Calculated properties

Task: estimate the PET-OMat-S (machine-learned potential) result for ordered Sc0.6In0.2Ga0.2N (Cm, no. 8) ((001) in-plane biaxial strain of -1.2%).
Answer: volume 11.4 Å³/atom